When Bi2Cs8S (Immm) is calculated with r2SCAN+rVV10, the S quadrupolar coupling magnitude is 5.53 MHz and the highest S NQR frequency is 2.79 MHz. We ran DFT-r2SCAN on TaTiCAs (P-3m1) and found that its Ta quadrupolar coupling magnitude is 182 MHz, its highest Ta NQR frequency is 39.0 MHz, its Vzz(As) is -4.60 ×10²¹ V/m², its electric field gradient asymmetry η at the arsenic nucleus is 0.00, its As quadrupolar coupling magnitude is 34.6 MHz and its highest As NQR frequency is 17.3 MHz. When Al3IrNi2Sc3 (P-62m) is calculated with DFT-r2SCAN, the Ni quadrupolar coupling magnitude is 10.9 MHz, the highest Ni NQR frequency is 5.47 MHz, the Vzz(Al) is 1.30 ×10²¹ V/m², the electric field gradient asymmetry η at the aluminum nucleus is 0.00, the Al quadrupolar coupling magnitude is 4.61 MHz and the highest Al NQR frequency is 1.38 MHz. We ran r2SCAN+U on Tutton salt Cs2Mn(SO4)2·6H2O and found that its Mn quadrupolar coupling magnitude is 19.3 MHz, its highest Mn NQR frequency is 5.37 MHz, its Vzz(S) is -0.66 ×10²¹ V/m², its electric field gradient asymmetry η at the sulfur nucleus is 0.85, its S quadrupolar coupling magnitude is 1.10 MHz and its highest S NQR frequency is 0.614 MHz. When TaNbPd2B2 (Amm2) is calculated with DFT-r2SCAN, the Nb quadrupolar coupling magnitude is 17.4 MHz and the highest Nb NQR frequency is 2.83 MHz. When Al5CuIrLa (Imm2) is calculated with DFT-r2SCAN, the Cu quadrupolar coupling magnitude is 5.79 MHz and the highest Cu NQR frequency is 3.23 MHz. When CuH3IO6·H2O (P212121) is calculated with r2SCAN+rVV10, the I quadrupolar coupling magnitude is 173 MHz and the highest I NQR frequency is 47.3 MHz. When Cr2LaNaO8 (I-4m2) is calculated with DFT-r2SCAN, the La quadrupolar coupling magnitude is 4.41 MHz and the highest La NQR frequency is 0.945 MHz.